First-principles data

Compound	Space group	Case	Functional	Remark	Result
tetragonal AuTa	No. 123	-	WC	-	D(E) averaged from about 0.2 eV below to about 0.2 eV above E$_F$ 0.661 states/eV per atom; mean magnitude of the group velocity on the Fermi surface 6.288 10⁵ m/s
HfVS$_4$	-	2D form, +1% biaxial strain in its plane	DFT (PBE)	-	D(E) averaged from about 0.2 eV below to about 0.2 eV above E$_F$ 0.484 states/eV per atom; spin polarisation near the Fermi level 96.60 %; highest spin moment of any atom 1.072 μ_B; strain energy 1.657 meV per atom; average in-plane stress (tensile positive) 0.862 N/m
trigonal Mn$_2$CoO$_3$	No. 164	-	DFT (PBEsol)	-	D(E) averaged from about 0.2 eV below to about 0.2 eV above E$_F$ 0.685 states/eV per atom; spin polarisation near the Fermi level 1.33 %; highest spin moment of any atom 4.094 μ_B
rock-salt ZrN	No. 225	-	DFT-LDA	-	D(E) averaged from about 0.2 eV below to about 0.2 eV above E$_F$ 0.319 states/eV per atom; mean magnitude of the group velocity on the Fermi surface 10.52 10⁵ m/s
VSnS2Se2	P3m1	-1.6% biaxial strain in the (0001) plane	rev-vdW-DF2	-	D(E) averaged from about 0.2 eV below to about 0.2 eV above E$_F$ 0.348 states/eV per atom; spin polarisation near the Fermi level 70.98 %; highest spin moment of any atom 1.150 μ_B; strain energy 4.992 meV per atom; avg. in-plane stress (+ = tension) -2.335 GPa
AlTiO3	R3c, no. 161	-	revPBE	-	D(E) averaged from about 0.2 eV below to about 0.2 eV above E$_F$ 0.488 states/eV per atom; spin polarisation near the Fermi level 100 %; highest spin moment of any atom 0.796 μ_B
CsTiCl3	P63/mmc	-	DFT (r2SCAN)	-	D(E) averaged from about 0.2 eV below to about 0.2 eV above E$_F$ 0.465 states/eV per atom; spin polarisation near the Fermi level 99.97 %
hexagonal CrNbS$_4$	No. 187	-0.5% biaxial strain in the (0001) plane	revTPSS	doubtful	D(E) averaged from about 0.2 eV below to about 0.2 eV above E$_F$ 0.455 states/eV per atom
TiVGe4	F222	+2% uniaxial strain along [010]	DFT-LDA	-	D(E) averaged from about 0.2 eV below to about 0.2 eV above E$_F$ 0.479 states/eV per atom
AgPd	P3m1	-2.4% biaxial strain in the (11-20) plane	DFT (PBE)	doubtful	D(E) averaged from about 0.2 eV below to about 0.2 eV above E$_F$ 0.731 states/eV per atom
tetragonal YNi$_2$P$_2$	No. 139	-	DFT (PBEsol)	-	D(E) averaged from about 0.2 eV below to about 0.2 eV above E$_F$ 0.303 states/eV per atom
tetragonal CsScBr$_2$Cl	No. 123	+2.25% biaxial strain in the (110) plane	DFT (PBE)	-	D(E) averaged from about 0.2 eV below to about 0.2 eV above E$_F$ 0.567 states/eV per atom
trigonal BiTaS$_2$Se$_2$	No. 156	at 4.5 GPa	AM05	-	D(E) averaged from about 0.2 eV below to about 0.2 eV above E$_F$ 0.664 states/eV per atom
rhombohedral PbTiN$_2$	No. 166	at 6 GPa	DFT (PBE)	-	D(E) averaged from about 0.2 eV below to about 0.2 eV above E$_F$ 0.147 states/eV per atom
hexagonal TiMoTe$_4$	No. 187	+2.4% biaxial strain in the (0001) plane, other dimensions held	r²SCAN+SOC	-	D(E) averaged from about 0.2 eV below to about 0.2 eV above E$_F$ 0.252 states/eV per atom
tetragonal CdFeO$_2$	No. 123	-	LAK	-	D(E) averaged from about 0.2 eV below to about 0.2 eV above E$_F$ 0.247 states/eV per atom; mean magnitude of the group velocity on the Fermi surface 4.031 10⁵ m/s; spin polarisation near the Fermi level -53.48 %; highest spin moment of any atom 3.588 μ_B
orthorhombic MoZrN$_2$	No. 58	on the lattice of MoRuN2	DFT (r2SCAN)	-	D(E) averaged from about 0.2 eV below to about 0.2 eV above E$_F$ 0.365 states/eV per atom
monoclinic TiMoPt$_2$Ni$_2$	No. 12	-1% biaxial strain in the (001) plane	DFT (PBE)	-	D(E) averaged from about 0.2 eV below to about 0.2 eV above E$_F$ 0.795 states/eV per atom; strain energy 2.803 meV per atom; avg. in-plane stress (+ = tension) -2.979 GPa
hexagonal LaPtSb	No. 187	-	DFT (PBEsol)	-	D(E) averaged from about 0.2 eV below to about 0.2 eV above E$_F$ 0.449 states/eV per atom; mean magnitude of the group velocity on the Fermi surface 3.769 10⁵ m/s; Hill shear modulus 32.13 GPa; polycrystalline Young's modulus (Hill) 86.80 GPa; c$_{11}$ 179.9 GPa; c$_{12}$ 135.6 GPa
rhombohedral AgIn$_2$	No. 160	-	DFT (PBE)	-	D(E) averaged from about 0.2 eV below to about 0.2 eV above E$_F$ 0.396 states/eV per atom
hexagonal EuAgBi	No. 194	+2% biaxial strain in the (0001) plane	DFT (PBE)	doubtful	D(E) averaged from about 0.2 eV below to about 0.2 eV above E$_F$ 0.172 states/eV per atom; spin polarisation near the Fermi level 41.07 %
AuSb2	Fm-3m	-	LDA (VWN)+SOC	doubtful	D(E) averaged from about 0.2 eV below to about 0.2 eV above E$_F$ 0.314 states/eV per atom; mean magnitude of the group velocity on the Fermi surface 10.97 10⁵ m/s
TiTaMo4	P2/m	+1.5% biaxial strain in the (001) plane	DFT (r2SCAN)	-	D(E) averaged from about 0.2 eV below to about 0.2 eV above E$_F$ 0.774 states/eV per atom; strain energy 6.799 meV per atom; avg. in-plane stress (+ = tension) 4.776 GPa
TiTaCSi	R3m	at 6 GPa	DFT (r2SCAN)	-	D(E) averaged from about 0.2 eV below to about 0.2 eV above E$_F$ 0.524 states/eV per atom; mean magnitude of the group velocity on the Fermi surface 4.836 10⁵ m/s